DFT results

We ran transition-state theory on rev-vdW-DF2//r²SCAN+rVV10 on the etch step (*Si)SiCl3 + Cl2(g) → *SiCl + SiCl4(g) (Cl2 breaking the last Si-Si back bond) on Si(111) with one H bonded to every outermost Si atom (in-plane supercell area: 1.15 nm2) (remark: r2SCAN+rVV10 missed its lab check on barriers; a lower path may exist) and found that its lg(r/s⁻¹) per free surface site at 25 °C, starting from the gas at a pressure of 1 Torr is -10.8, its lg(r/s⁻¹) per free surface site at 250 °C, starting from the gas at a pressure of 1 Torr is -5.2, its lg(r/s⁻¹) per free surface site at 600 °C, starting from the gas at a pressure of 1 Torr is -2.0, its log10 k (k in s⁻¹) at 25 °C, starting from the adsorbed state is -5.0, its log10 k (k in s⁻¹) at 250 °C, starting from the adsorbed state is 2.3 and its log10 k (k in s⁻¹) at 600 °C, starting from the adsorbed state is 6.2.

When an O atom (bonded to 3 In; 3.09 Å from the defect) at an O vacancy holding two H (charge +2; as one H on metal and a hydroxyl; the missing O was bonded to 2 In and 2 Zn; nearest metals In at 2.2 Å, In at 2.6 Å, Zn at 2.7 Å, Zn at 3.0 Å and In at 3.8 Å) in a-In–Ga–Zn–O with cation ratio In:Ga:Zn = 2:1:2 is calculated with HSE06 on r²SCAN geometries (remark: such values missed their lab check; a learned potential made the glass; the structure isn't a minimum in HSE06; the sign means little, as η is near 1), the ¹⁷O C_Q is 4.48 MHz.

When the 11 non-hydroxyl O atoms (those within 4 Å of the defect) at interstitial H (charge +1; as a hydroxyl; nearest metals Ga at 2.3 Å, Zn at 2.4 Å, Ga at 3.3 Å, Zn at 3.3 Å and Zn at 3.4 Å) in a-In–Ga–Zn–O with cation ratio In:Ga:Zn = 1:3:2 is calculated with r2SCAN meta-GGA (remark: not checked against measurements; a learned potential made the glass; without the cell's charged background, about 0.2 eV higher per unit of positive charge), the average O 1s XPS binding-energy shift (initial-state approximation, referenced to the same atoms without the defect) is 0.09 eV.

We ran HSE06 hybrid DFT on V_Si-mediated Bi_Si diffusion in 4H-SiC [#186] (path: the lowest for long-range travel within one plane, charge -2) (remark: a rival form or path lies close; the supercell may bias an open shell's anisotropy; not checked against measurements) and found that its lowest principal component of the activation elastic dipole tensor, transition state minus the orientation average of the ground state (positive if the crystal expands) is -14.1 eV, its ΔP2 (ΔP1 ≤ ΔP2 ≤ ΔP3), principal values of the saddle-point elastic dipole minus the orientation-averaged ground-state dipole, positive = expansive is 12.3 eV and its max. principal value of the migration dipole tensor, transition state minus orientational average of the ground state (> 0 for expansion) is 34.1 eV.

We ran LAK on r²SCAN geometries on an O atom (bonded to 4 In at 2.11 to 2.28 Å) in a-In–Ga–Zn–O with cation ratio In:Ga:Zn = 2:2:1 (quenched structure 2, no defects) (remark: such values missed their lab check; a learned potential made the glass) and found that its ¹⁷O C_Q is 1.75 MHz.

When the reaction SiH4(g) + Cl* → H* + SiH3Cl(g) (exchange with a surface group; the two bonds swap partners) at a surface Ge atom next to Ge on chlorine-covered silicon (001) 2×1 surface (2.36 nm² simulation cell) is calculated with r²SCAN+rVV10 (remark: not checked against measurements; a higher saddle may lie on the way; other bonds change too; the saddle covers only a later part of the step), the transition-state energy relative to the adsorbed state is 1.37 eV, the apparent barrier referenced to separated reactants is 1.24 eV and the reverse reaction barrier relative to the adsorbed product state is 1.39 eV.

We ran B3LYP-D4/C-PCM on the aqueous cleavage of the Si-Ge bond of SiH2(GeH3)-GeH3 (a cluster model of SiGe) by NH2O⁻ (3 further explicit waters, etchant at 1 mol/L, associative path) (remark: this method missed its lab check; ωB97M-V's barriers for Ge and SiGe are far above those from measured etch rates) and found that its free energy rise between the two structures that determine the ωB97M-V barrier (25 °C) is 76.6 kJ/mol.

We ran r2SCAN meta-GGA on interstitial N in wurtzite ZnO [P63mc] (in its lowest form at each charge) (remark: not checked against measurements) and found that its trace of the relaxation volume tensor for q = +1, EF at the VBM is 14.7 Å3, its relaxation volume in charge state +1 with the Fermi level at the conduction band minimum is 16.3 Å3, its dΔE_f/dε for (001) in-plane biaxial strain (positive in tension), q = +1, εF = 0 at the VBM is -151 meV/%, its strain derivative of the defect formation energy for uniaxial stress along [100] (tensile strain positive), charge state +1, EF at the VBM, minimum over defect orientations is -49 meV/% and its strain coefficient of the formation energy (tension positive) for uniaxial loading along [100] with free lateral relaxation, most positive over orientations, charge +1, Fermi level at EV is -22 meV/%.